Computed values

At the r2SCAN level, nitrogen at the carbon position (site 8 of 8) in ordered Hf0.5Ti0.5C (space group R3m) (12.5% N) shows a unit-cell parameter a of 3.178 Å, a lattice parameter c of 61.74 Å, a mean dopant–neighbour distance over the 6 closest atoms of 2.303 Å and an atomic volume change ΔΩ/Ω0 of -0.747 %.
According to r2SCAN, Y6RhZn (space group C2/m) has a unit-cell parameter a of 6.983 Å, a cell length b of 6.983 Å and a lattice parameter c of 9.710 Å.